{"compound": "thermal ALD of TiSi2 on Si-terminated C49-TiSi2(021) (axes a < c < b) from TiCpCl3, then SiH3CH3", "system": "doses: 10 Pa for 2 s then 100 Pa for 10 s, with 5 s purges", "method": "a mean-field microkinetic model on rev-vdW-DF2 (worse than guessing on published processes)", "remark": "this model missed its lab check; the model has no sink for the precursor's carbon, so any that stays limits growth; no growth of TiSi2, with solid SiC favoured; that may be false, as this functional puts deposition too far uphill", "net areal density of Si atoms added per cycle at 400 °C [atoms/nm²]": 0.00, "net areal density of Ti atoms added per cycle at 400 °C [atoms/nm²]": 0.00}
{"compound": "α-aluminium oxide", "space_group": "R-3c, #167", "system": "C_{O}–Zn_{Al} pair, charge 0, spin 1/2, about C1 symmetry, nucleus: Al with 5 O at 1.80 to 2.03 Å and 1 C at 2.00 Å, 2.0 Å from the atom with the most spin", "method": "r2SCAN on HSE06 geometries", "remark": "this charge is never the stable one", "net unpaired spin inside the atomic Voronoi polyhedron [electrons]": 0.024}